Simulation summary

According to r2SCAN meta-GGA, Li2TiS3 (space group Fddd) has a shear modulus of elasticity of 38 GPa and an elastic modulus of 93 GPa.